Simulation summary

With r²SCAN on HSE06 geometries, we obtain for F on O's site next to a vacancy of O in theta-Al2O3 (C2/m) (charge 0, spin 1/2, on the O site with 3 Al at a mean 1.83 Å and the O site with 3 Al at a mean 1.79 Å, about C1 symmetry, nucleus: Al with 2 O at 1.82 to 1.85 Å and 1 Al at 2.46 Å, with the most spin) (remark: the isotropic part lacks core polarization) an isotropic hyperfine parameter a for ²⁷Al of 37.8 MHz and a ²⁷Al dipolar hyperfine coupling b (A$_{∥}$ = a$_{iso}$ + 2b) of 33.4 MHz.
Calculations on Os on Al's site in wurtzite AlN (P63mc) (charge -1, spin 1, about C3v symmetry, nucleus: Al with 4 N at 1.82 to 1.90 Å, 3.14 Å from the atom with the most spin, mean of 6 alike) with PBEsol on HSE06 geometries (remark: the isotropic part lacks core polarization) yield an isotropic hyperfine parameter a for ²⁷Al of 12.6 MHz and a ²⁷Al dipolar hyperfine coupling b (A$_{∥}$ = a$_{iso}$ + 2b) of -0.82 MHz.